First-principles data

HISS+SOC predicts that the (100) surface of Cs2TlCl5 (space group I4mm) (19.3 Å film) has a computed min. direct gap of 4.051 eV.

PBEsol predicts that the (10-10) surface of NaN3 (space group R-3m) (7.4 Å film) has a computed min. direct gap of 1.443 eV.

HSE12s gives the barium strontium aluminum arsenide Ba2SrAl2As4 (space group C2/m) a computed min. direct gap of 0.833 eV.

HISS predicts that the (11-20) surface of SrAg2Te2 (space group P-3m1) (11.6 Å film) has a computed min. direct gap of 2.217 eV.

HSE06 gives anticotunnite dilithium oxide(001) (5.8 Å film) a computed min. direct gap of 3.592 eV.

PBEsol predicts that ordered Mg0.2Cd0.4Hg0.4Te (space group Imm2) has a computed min. direct gap of 0.292 eV.

HISS predicts that Ge1 Pb4 Te5(100) (space group I4) (15.0 Å film) has a computed min. direct gap of 1.551 eV.

r2SCAN gives Ba1 Br2 H4 O2(001) (space group C2/c) (7.6 Å film) a computed min. direct gap of 5.170 eV.